Simulation summary

CuNiF₄ [P2₁/c] (at 300 K) was studied in r2SCAN+U, where its a-axis lattice thermal conductivity equals 7.7 W/(m K), its lattice contribution to the b-axis thermal conductivity equals 5.7 W/(m K) and its κL,c equals 5.3 W/(m K).

MgMn(CO3)2 [R-3] was studied in r2SCAN+U, where its energy above the convex hull equals 0.0 meV/atom and its calculated density equals 3.38 g/cm³.

AgBiSnS₄ [Imma] was studied in r2SCAN+rVV10, where its enthalpy of formation equals -0.39 eV per atom.

Within DFT-r2SCAN, SnP₂O₇ (tin(IV) pyrophosphate) [P1̄] is found to have a Fröhlich α (electrons) of 2.51, an electron polaron binding energy Ep of 191 meV, an electron-polaron mass m_pol of 1.1 m0 and an average energy of the polar longitudinal-optic modes of 74 meV.